zinc-blende CdO(110) surface, 9.0 Å film by rSCAN -> IP 5.88 eV
rhombohedral MnGeCl6 (R3, No. 146), 2D sheet, 2 layers by GGA-PBEsol -> E_vac − E_CBM 5.47 eV
BaCdAsF (P4/nmm), (100) surface, 6.6 Å film by r²SCAN -> average nearest-neighbor distance 2.609 Å, height difference between the highest and lowest nuclei in the film 4.796 Å, shortest nearest-neighbor distance 2.535 Å
Sc3GaC (Pm-3m), neutral Sc-on-Ga antisite, 35-atom cell, from the pure elements by GGA-PBE -> E_f 3.78 eV
HfZrTiMoSi8 (P2) by GGA-PBE -> average DOS within approximately ±0.4 eV of the Fermi level 0.332 states/eV per atom, Zr2TiMoSi8–Hf2TiMoSi8 mixing energy (P2 endmembers as reference) 0.847 meV/atom
cementite (Fe3C), (100) slab, 12.5 Å film by GGA-PBE -> net spin moment 1.49 Bohr magnetons per atom
tetragonal PbSi4Ge5 (I-4, No. 82), neutral antisite lead on the germanium sublattice (PbGe) (next to 4 Si), 30-atom cell by B3LYP -> calculated largest gap near EF 1.425 eV, calculated occupied-unoccupied gap 1.425 eV
orthorhombic ordered Sn0.25Si0.75O2 (Immm, No. 71), neutral silicon vacancy defect (VSi) (4-fold site), 36-atom cell, from the pure elements by GGA-PBE -> E_f 11.97 eV
orthorhombic CoPt2Ni(110) surface (Pmmm, No. 47), 4.4 Å film by r²SCAN -> vacuum work function 5.24 eV
cubic W3Re (Pm-3n, No. 223) by RPBE (remark: doubtful) -> average DOS within approximately ±0.4 eV of the Fermi level 0.723 states/eV per atom
monoclinic Al6As4SbP (Cm, No. 8) by PET-OMat-S (machine-learned potential) -> isotropic shear modulus μ (Hill approximation) 38.17 GPa, VRH Young's modulus 95.87 GPa, Γ-point frequency of the computational cell's topmost phonon branch 389.3 cm⁻¹, Al3As2Sb–Al3As2P mixing energy (Imm2 endmembers as reference) 9.435 meV/atom
TiWAl4 (Amm2) by EAM (force field) -> isotropic shear modulus μ (Hill approximation) 22.56 GPa, VRH Young's modulus 61.25 GPa